Zn4GaSbSe8 (No. 81) | r²SCAN+rVV10 | net moment 0.00 μB per atom
Ac2GaN3 (No. 15) | r²SCAN | net moment 0.00 μB per atom
Mn15Si8O32 (P1) | r²SCAN+U (remark: the magnetic order is undecided) | net moment 0.42 μB per atom
CuNbO3 (No. 15) | r²SCAN | net moment 0.00 μB per atom
Bi4PtTe3 (No. 166) | r²SCAN+D4 | net moment 0.00 μB per atom
TcGa31Sn7Sb16AsTe8 (No. 8) | r²SCAN+rVV10 | net moment 0.08 μB per atom
alpha-CaAlF5 (C2/c) | r²SCAN | net moment 0.00 μB per atom
Ca3Lu3Ir3PtGe2Si4 (No. 8) | r²SCAN | net moment 0.00 μB per atom
Ni6IrO8 (Fm-3m) | r²SCAN | net moment 0.07 μB per atom
UB6O12 (No. 7) | r²SCAN | net moment 0.00 μB per atom
LiSrAs (No. 62) | r²SCAN+rVV10 | net moment 0.00 μB per atom
Ir2ZnB2 (No. 139) | r²SCAN | net moment 0.00 μB per atom